HSE06, with r²SCAN's spin-orbit correction gives LuYGaSbO₇ in P4₁22 a theoretical photodiode band gap of 4.21 eV.
HSE06, with r²SCAN's spin-orbit correction gives K₃NaSn₄O₆ in R3 (wavelength: 580, thickness: 600, diameter: 10, bias: 0.5, gap: HSE06, bands: semilocal) a theoretical photodiode band gap of 1.50 eV.
HSE06, with r²SCAN's spin-orbit correction gives ZrO2 in P42/nmc a theoretical photodiode band gap of 5.71 eV.
HSE06, with r²SCAN's spin-orbit correction gives Hg₄ZnBr₁₀ in R3̄m (wavelength: 355, thickness: 2000, diameter: 50, bias: 3, gap: HSE06, bands: semilocal) a theoretical photodiode band gap of 2.63 eV.